At the r²SCAN level, Ga at the Σ5 (310)[001] symmetric tilt grain boundary in fcc Al (substituting on the most compressed Al site, one solute atom per 1.01 nm²) (remark: this method missed its lab check) shows a segregation energy from a substitutional site in bulk Al (negative if bound) of -0.02 eV.